First-principles data

formula, space group, system, functional, remark, result
F6 Pd1 Rb1, "R3̄m, no. 166", "(112̄0) facet, 7.7 Å thick", HSE, doubtful: it includes the strain energy of another functional's geometry, surface energy 0.02 J/m^2
Pd1 Rh1 Se3, "R3̄, no. 148", -, PET-OMAD-S (machine-learned potential), -, bulk elastic modulus 114 GPa